First-principles data

According to r2SCAN, LaNi4Al (Cmmm) has an atomic volume of 14.6 Å3/atom.